DFT results

Ag2 Mn1 S4 Sr1 in I$\bar{4}$2m, tetragonal; DFT-r2SCAN; states at the Fermi level per eV per atom of its element (Ag 4d): 0.17; states at the Fermi level per eV per atom of its element (Sr 4d): 0.061; states at the Fermi level per eV per atom of its element (Mn 3d): 0.59; states at the Fermi level per eV per atom of its element (S 3p): 0.44
Co1 F5 Sc1 in C2/c, monoclinic; r2SCAN+U shifted to the HSE06 gap; refractive index at 589 nm (at 4° from c): 1.48; refractive index at 589 nm (along b): 1.53; refractive index at 589 nm (nearly perpendicular to the bc plane): 1.54